First-principles data

compound	symmetry	method	formation energy [eV/atom]	experiment
ZrO₂ (zirconium oxide)	C2/m, #12	HSE	-3.54	ZrO2 (phase not stated): formation enthalpy -1097.5 kJ/mol (single crystal, 298.15 K, combustion calorimetry)